O-site N near the a-HfO2/a-InGa3Zn2O8 interface (site with 2 Ga and 1 In neighbors in amorphous InGa3Zn2O8, 6.4 Å away from interface 1) was studied in TASK (remark: one site in one model; the same calculation in HSE06 missed its lab check), where its transition level above valence band of amorphous InGa3Zn2O8 (0/-1) equals 1.04 eV.

Within HISS, an O vacancy with 2 N in place of 2 O beside it near the interface of amorphous Al2O3 on amorphous InGa3Zn2O8 (0.3 Å into the amorphous InGa3Zn2O8 from interface 1) (remark: one site in one model; a metastable level in HSE06; involves a charge at which two N have bonded as N2 or its anion; includes a wider rearrangement of the stack; the same calculation in HSE06 missed its lab check) is found to have a transition level above valence band of amorphous InGa3Zn2O8 (+5/+4) of 2.90 eV.